First-principles data

Formula	Symmetry	Functional	Remark	Magnetic moment [μ_B/atom]
Ag₃Pd₆Te	P2/m	r²SCAN	-	0.0
InBiTeO₆	P3̄1c	r²SCAN	-	0.0
Co₂KAs₂	I4/mmm	r2SCAN+rVV10	-	0.0
orthorhombic perovskite calcium titanate	-	r²SCAN	-	0.0
Cu₂Y₂Se	R3̄m	r2SCAN+D4	-	0.0
Y2ZrO5	Pnma	r2SCAN+rVV10	-	0.0
tin diselenide	P2₁/c	HSE06+D3	-	0.0
TaNdSr₂O₆	P2₁/c	r²SCAN	4f moments left out	0.0